{"compound": "Ba3(BO3)As", "space_group": "P63/mmc", "system": "O on As's site, in the growth that favours it most", "method": "r²SCAN with HSE06 band edges", "formation energy with Fermi level at valence band top (charge +1) [eV]": 0.42, "formation energy with Fermi level at valence band top (charge 0) [eV]": 1.68, "formation energy with Fermi level at valence band top (charge -1) [eV]": 3.68}